Calculated properties

Task: estimate the DD-PBE0 on HSE06 geometries result for a sodium–lithium defect pair (Na_Zn–Li_Zn) in ZnO (charge state -1, total spin 1/2, approximate point group C1).
Answer: total spin population on the Li atoms 0.00 electrons, total spin population on the Na atoms 0.01 electrons, total spin population on the O atoms 0.97 electrons and total spin population on the Zn atoms 0.01 electrons